Computed values

r²SCAN gives tetragonal Cu₄GaScTiZn (P4/mmm, no. 123) a unscreened plasma energy of free electrons of 4.17 eV, a lowest plasmon of 14.48 eV, a plasmonic quality −ε1/ε2 at 633 nm of 0.01, a sunlight absorbed by an opaque piece of 48 %, a daylight through a 10 nm film of 38 % and a width of hyperbolic range of 0.00 eV.

r²SCAN predicts that monoclinic CuF₄Li (C2/m, no. 12) has an electron mass (along b) of 0.75 m_e, an electron mass (at 20° from [101]) of 1.9 m_e and an electron mass (at 18° from [10−1]) of 48 m_e.